Computed values

At the MACE-MPA-0+D3(BJ) (machine-learned potential) level, Mo3S3Se2Te (Cm) (remark: without LO-TO splitting) shows an ω_max(Γ) of 419 cm-1.
According to optB88-vdW, ZnAgIn (P4/nmm) has a DOS within ~0.2 eV of EF of 0.263 states/eV per atom.
According to r2SCAN, MgNb2O6 (C2/m) (remark: doubtful) has a CBM effective mass of 1.50 mₑ.
According to HSE06, Ge3Si5 (R3m) has an a of 3.906 Å, a unit cell dimension c of 38.28 Å, a theoretical density of 3.528 g/cm³, an average nearest-neighbor distance of 2.381 Å, a shortest Si–neighbor distance in the first coordination shell of 2.354 Å and a maximum distance from Si to its first-shell neighbors of 2.409 Å.